Computed values

| Crystal | Symmetry | Case | Theory | Remark | Result |
|---|---|---|---|---|---|
| CdHg2S3 | P3m1 | (11-20) surface, 8.5 Å film | PBE | - | valence band maximum below the vacuum level 5.74 eV |
| Ga4PAs3 | R3m | neutral P vacancy, 32-atom cell, from the pure elements | PBEsol | doubtful | E_f 2.99 eV |
| Bi3SbTe6 | Cm | sheet, 2 layers | PBE+D3(BJ) | doubtful | electron affinity (EA) 4.37 eV |
| half-Heusler LuPtBi | - | (110)-oriented surface, 6.9 Å film | LDA | - | work function φ 4.13 eV |
| Ti2RuAl | P4/mmm, tetragonal | (110)-oriented surface, 6.6 Å film | PBEsol | - | work function φ 4.58 eV |
| ordered Sc0.5In0.25Al0.25N | C2/m, monoclinic | - | PBE | - | lattice parameter along the a axis 10.33 Å; cell parameter along the b axis 3.174 Å; lattice parameter c 5.517 Å; ρ 5.375 g/cm^3; ⟨dNN⟩ 2.175 Å; conventional unit-cell parameter β 100.6 deg |
| NiCuAl | Imm2 | (100) surface, 6.9 Å film | PBE | - | ⟨dNN⟩ 2.472 Å; slab thickness between the outermost nuclei 5.530 Å; shortest nearest-neighbor distance 2.426 Å |
| Sr3P4 | Fdd2, orthorhombic | (010)-oriented surface, 8.6 Å film | r2SCAN | - | ⟨dNN⟩ 2.580 Å; slab thickness between the outermost nuclei 7.074 Å; shortest nearest-neighbor distance 2.218 Å |
| ThRhSi3 | I4mm, tetragonal | neutral antisite silicon on the rhodium sublattice, 25-atom cell | PBEsol | - | mean density of states in a window of roughly ±0.4 eV centred on EF 0.480 states/eV per atom |
| Ga2NP | P3m1, trigonal | (11-20)-oriented surface, 3.6 Å film | PBE | - | surface energy 0.24 J/m² |
| PbSnSe2Te | R3m | - | LDA | - | mean density of states in a window of roughly ±0.2 eV centred on EF 0.414 states/eV per atom |
| Ta2O5 | Pmmn, orthorhombic | (010)-oriented surface, 6.5 Å film | MACE-MPA-0 (machine-learned potential) | - | surface energy 0.70 J/m² |